First-principles data

formula, symmetry, functional, volume [Å³ per atom]
rhombohedral scandium indium nitride Sc₄InN₅, R-3m, DFT (PBE), 12